Calculated properties

Formula  Space group  System  Functional  Result
rhombohedral Mn3Fe2  R-3m  (10-11) facet  r2SCAN  vacuum work function 4.04 eV
PdPt4  Immm  -  r2SCAN  V/N 15.2 Å³ per atom